Computed values

1. B20 rhodium monosilicide(201) surface in P2$_1$3: GGA-PBEsol E$_{vac}$ − E$_F$ 4.94 eV
2. β′-molybdic oxide in P2$_1$/c: HSE electron Fermi-surface complexity factor calculated with the HSE06 hybrid functional 2.3, HSE06 conduction-band effective mass in the light-mass direction 0.40 m₀, m$_e$* (HSE06, heaviest direction) 9.17 m₀, minimum vertical separation between the two lowest conduction bands near the CBM (HSE06) 0.00 eV, assured Fermi surface complexity factor for electrons from HSE06 2.3, assured DOS mass m$_d$* for electrons from HSE06 1.21 m₀